Computed values

hexagonal TiYB4 (P6/mmm, no. 191); r2SCAN meta-GGA; density ρ: 4.90 g cm⁻³; energy relative to the most stable decomposition products: 28 meV atom⁻¹; energy of cohesion: 6.44 eV/atom; Fermi-level density of states: 0.24 per eV per atom
orthorhombic IrGaO4 (Cmmm, no. 65); r2SCAN meta-GGA; density ρ: 8.69 g cm⁻³; energy relative to the most stable decomposition products: 19 meV atom⁻¹; energy of cohesion: 4.88 eV/atom; Fermi-level density of states: 0.02 per eV per atom
tetragonal iron tetrafluoride (FeF4) (I4/m, no. 87); r²SCAN+U; density ρ: 3.10 g cm⁻³
Ta3Fe2Si3C (P63/mcm); DFT (PBE); density ρ: 10.64 g cm⁻³; energy relative to the most stable decomposition products: 101 meV atom⁻¹; energy of cohesion: 6.68 eV/atom; Fermi-level density of states: 0.46 per eV per atom